First-principles data

gas-phase reaction NbF4 → NbF3 + F
functional: rev-vdW-DF2//PBE0-D3(BJ)
remark: not checked against measurements; a ground state's spin is unsure
298 K enthalpy of reaction: 593.2 kJ/mol

layered hexagonal (held flat) GaN with compensating vacancies on 4.17% of the cation sites and compensating vacancies on 4.17% of the N sites, stress-free, Ga46N46 cell
functional: r2SCAN+rVV10
cell volume normalised by the number of cation sites: 22.24 Å^3
lattice parameter ratio c/a: 1.417

a-In–Ga–Zn–O with cation ratio In:Ga:Zn = 5:1:6, 90 O atoms, defect-free, quenched sample 1
functional: r²SCAN
remark: such values missed their lab check; a learned potential made the glass
average magnitude of the ¹⁷O quadrupole coupling constant C_Q over all O atoms: 2.89 MHz
mean absolute ¹⁷O quadrupolar coupling constant C_Q over the 17 sites coordinated by 3 metal atoms: 3.97 MHz
mean absolute ¹⁷O quadrupolar coupling constant C_Q over the 72 sites coordinated by 4 metal atoms: 2.66 MHz

RhI3* on Rh(111)
functional: detailed balance with unit sticking on rev-vdW-DF2
remark: this method missed its lab check on binding energies
log10 k_des (s⁻¹) at 200 °C: -51.4
log10 k_des (s⁻¹) at 300 °C: -39.3
log10 k_des (s⁻¹) at 400 °C: -30.8

Ru(C2H5)* → Ru(CH3CH)* + H* on Ru(10-11)
functional: rev-vdW-DF2
remark: this method missed its lab check
energy barrier for the surface reaction from the adsorbed initial state: 0.60 eV

Cu2O(100) surface bearing 5.6 bridging OH groups per nm², representing the native oxide of copper, reaction O-H* + MoCl5 → O-MoCl4* + HCl at a full inhibitor layer of acetylacetone (enol) (bound by Hacac + OH* → C5H7O2* + H2O; 2.8 per nm²), less one molecule per cell,, 1.43 nm² cell, gas at 10 Pa
functional: transition-state theory on r2SCAN+rVV10
remark: not checked against measurements; an unconfirmed saddle; with estimated vibrations
log10 of the net rate per site in s⁻¹ at 250 °C, for this reaction in the absence of competing ones: 3.7
log10 of the net rate per site in s⁻¹ at 400 °C, for this reaction in the absence of competing ones: 4.1
log10 of the net rate per site in s⁻¹ at 550 °C, for this reaction in the absence of competing ones: 4.0

amorphous Si3N4 with surface densities of 4.3 NH2 and 4.3 NH per nm², reaction N-H* + HfCl4 → N-HfCl3* + HCl at a full inhibitor layer of trichloro(propyl)silane (bound by Si(nPr)Cl3 + H* → SiC3H7Cl2* + HCl; 2.6 per nm²), 1.16 nm² cell
functional: ωB97M-V//r2SCAN+rVV10
remark: not checked against measurements; its edge-sharing tetrahedra may be unusually reactive; one patch of a glass that a learned potential made; the slab has a lower form
ΔE, separated reactants → adsorbed products: 0.25 eV
reaction energy including product desorption, relative to the separated reactants: 0.49 eV

the gas-phase dissociation Ti(C5Me5)(OMe)⁺ → Ti(C5Me5)⁺ + OCH3
functional: ωB97M-V//ωB97X-D3(BJ)
remark: not checked against measurements
fragmentation energy at 0 K: 4.57 eV

the aqueous cleavage of the Ge-Ge bond of Ge(GeH3)F2-GeH3 (a cluster model of germanium) by HF2⁻, 3 further explicit waters, etchant at 1 mol/L, associative path
functional: r2SCAN-D4/SMD//B3LYP-D4
remark: this method missed its lab check
reactant-complex free energy at 25 °C, referenced to the free reactants: 16.7 kJ/mol
ΔG of the first intermediate (adduct) vs. separated reactants at 25 °C: 9.8 kJ/mol
G_rel of intermediate 2 after bond scission and attachment of a new group to the center (25 °C, reference: separated reactants): 103.6 kJ/mol
Gibbs free energy change at 25 °C from the separated reactants to the third transition state (2 H transfers): 101.3 kJ/mol
free energy of the product complex with respect to the isolated reactants at 25 °C: -9.3 kJ/mol

reaction Al(CH3)F2* → AlF2* + CH3* on Al-terminated γ-TiAl(110)
functional: r2SCAN+rVV10//rev-vdW-DF2
remark: the same calculation in rev-vdW-DF2 missed its lab check; only an estimate, as no saddle converged; the slab's lower magnetic state isn't used
energy barrier for the surface reaction from the adsorbed initial state: 0.88 eV
ETS relative to the gas-phase reactant: -1.30 eV

bare (110) face of tungsten, reaction HfCp(OMe)3 → HfC8H12O3* + H* + H* (in which further bonds part too; HfCp(OMe)3 = (cyclopentadienyl)trimethoxohafnium), 1.13 nm² cell, gas at 10 Pa
functional: transition-state theory on r2SCAN+rVV10
remark: this method missed its lab check on sticking probabilities; with estimated vibrations
Arrhenius activation energy of the surface reaction starting from the adsorbed state at 250 °C: 0.28 eV
log₁₀ of the Arrhenius prefactor for the surface reaction starting from the adsorbed state, in s⁻¹, at 250 °C: 11.9
log10(k/s⁻¹) from the adsorbed state at 250 °C: 9.2
log10 of the reaction probability per surface collision at 250 °C: 0.0

CH3CO* → CH3C* + O* on Mo(321)
functional: optB88-vdW//rev-vdW-DF2
remark: not checked against measurements
energy of reaction with all species adsorbed separately: -1.47 eV

OH-terminated m-ZrO2(-111) (4.5 bridging OH nm⁻²), surface Zr atom (bonded to 6 O, and to O of the adsorbate; 1.7 Å below the adsorbate-free surface's top heavy atom) beside reacted acetic acid (split into C2H3O2 (on Zr) and H (on O)), coverage 0.75 per nm²
functional: PBEsol ΔSCF on r2SCAN+rVV10 geometries
remark: its lab check passed, but had no case like this; its calibration, in a metal, may not carry over; other products may be lower; less sure for a transition metal in a compound
Zr 3d5/2 XPS peak position on a binding-energy scale zeroed at the adsorbate-free surface's vacuum level and calibrated with one measured line: 185.92 eV

the reaction CH3NH* → CH3N* + H* on Si-terminated hexagonal MoSi2(10-11)
functional: harmonic transition-state theory on r2SCAN+rVV10//rev-vdW-DF2
remark: the same calculation in rev-vdW-DF2 missed its lab check on barriers
lg(k_fwd/s⁻¹) at 200 °C: 1.0
lg(k_fwd/s⁻¹) at 300 °C: 3.2
lg(k_fwd/s⁻¹) at 400 °C: 4.8
log10 of the reverse reaction rate per site in s⁻¹ at unit coverages and 300 °C: 3.1

enol tautomer of acetylacetone adsorbed on bare Pt(111), coverage 0.94 per nm², intact
functional: r2SCAN+rVV10
remark: this method missed its lab check
energy of adsorption, negative when adsorption is favorable: -1.53 eV

Si, Au_Si–C_i, charge -2, spin 1/2, about Cs symmetry, nucleus: Si with 1 C at 1.82 Å, 3 Si at 2.34 to 2.49 Å and 1 Au at 2.52 Å, 1.82 Å from the atom with the most spin
functional: r2SCAN on HSE06 geometries
remark: another electronic state than HSE06's; the isotropic part lacks core polarization
isotropic part of the ²⁹Si hyperfine tensor: 14.7 MHz
anisotropic part b of the silicon-29 hyperfine interaction (where A∥ = a + 2b): -0.45 MHz